Simulation summary

| crystal | symmetry | functional | result | experiment |
|---|---|---|---|---|
| HfZrTi2O8 | P2 | r2SCAN | unit cell dimension a 4.721 angstrom; b lattice parameter 5.636 angstrom; lattice constant c 5.094 angstrom; mass density 6.045 g/cc; nearest-neighbor distance averaged over all atoms 1.959 angstrom; angle β between the conventional lattice vectors a and c 90.34 degrees | - |
| hcp K | P63/mmc | PBE | unit cell dimension a 4.657 angstrom; lattice constant c 7.797 angstrom; mass density 0.886 g/cc; nearest-neighbor distance averaged over all atoms 4.657 angstrom | K (cubic, Im-3m): density 0.86 g/cm³ (293 K) |